{"formula": "ScAlN2", "sg": "P-3m1", "case": "Ti substituting for Sc (site 1 of 2), 1 in 12", "xc": "DFT (PBE)", "substitution energy [eV]": 0.1}
{"formula": "kochkarite (PbBi4Te7)", "sg": "P-3m1, trigonal", "case": "neutral vacancy on the Bi sublattice (site 2 of 2), 36-atom cell, μ_i = μ_i(pure element)", "xc": "MACE-MPA-0 (machine-learned potential)", "remark": "doubtful: it includes the strain energy of another functional's geometry", "ΔE_f [eV]": 1.3}
{"formula": "orthorhombic barium tantalum niobium oxide (BaTaNb2O6)", "sg": "Amm2, orthorhombic", "case": "neutral vacancy on the Nb sublattice, 30-atom cell, μ_i = μ_i(pure element)", "xc": "DFT-LDA", "remark": "doubtful", "ΔE_f [eV]": 0.3}
{"formula": "monoclinic Sb4SeTe5", "sg": "C2/m, monoclinic", "case": "two-dimensional (2D) nanosheet, 2 layers thick", "xc": "PBEsol+D3", "ionization potential [eV]": 4.8}
{"formula": "monoclinic gallium aluminum arsenide (Ga3AlAs4)", "sg": "Pm, monoclinic", "xc": "PET-OMat-S (machine-learned potential)", "V/N [Å³ per atom]": 24}
{"formula": "monoclinic Al2AsN", "sg": "Cm, monoclinic", "xc": "DFT (PBEsol)", "density of states N(E) averaged over approximately E_F ± 0.4 eV [states/eV per atom]": 0.054}
{"formula": "delta′-niobium nitride (10-10) surface", "sg": "P63/mmc, hexagonal", "case": "5.2 Å thick", "xc": "DFT (PBE)", "density of states N(E) averaged over approximately E_F ± 0.2 eV [states/eV per atom]": 0.798}
{"formula": "trigonal Ga4SbAs3", "sg": "P3m1, trigonal", "case": "Ge-for-Ga substitution (site 3 of 4), 1/16 substitution", "xc": "DFT (PBEsol)", "remark": "doubtful", "net μ_spin per cell [μ_B]": 0.145, "max. atomic spin moment m_s [μ_B]": 0.013}